Computed values

amorphous InGaZnO4, H atom (neighbours Zn at 1.71 Å (which has 3 O), In at 1.91 Å (4 O); nearest O at 2.50 and 2.57 Å) at an O vacancy holding one H (charge 0; as H on metal; the missing O was bonded to 3 In and 1 Zn; nearest metals In at 2.1 Å, Zn at 2.3 Å, In at 2.5 Å, In at 2.8 Å and Ga at 3.0 Å) by HSE06 on r2SCAN geometries (remark: not checked against measurements; a learned potential made the glass; this form is never the stable one in HSE06) => one-third of the trace of the ¹H hyperfine tensor 3.8 MHz, principal hyperfine parameter Aii of ¹H (smallest in magnitude) 3.0 MHz, middle eigenvalue of the ¹H hyperfine matrix (ordered by magnitude) 3.2 MHz, strongest principal hyperfine coupling to the hydrogen-1 nucleus 5.1 MHz